{"compound": "gaseous MoHCl3⁻", "system": "quartet, anion of: trichlorohydridomolybdenum", "method": "ωB97M-V//ωB97X-D3(BJ)", "remark": "the doublet is spin-contaminated, so the true gap may differ much", "E_elec(S = 1/2) − E_elec(S = 3/2) [eV]": 0.49}
{"compound": "gaseous FeBr(CO)2", "system": "name: bromodicarbonyliron", "method": "ωB97M-V//ωB97X-D3(BJ)", "remark": "a ground state's spin is unsure", "E_elec(S = 1/2) − E_elec(S = 3/2) [eV]": 0.43}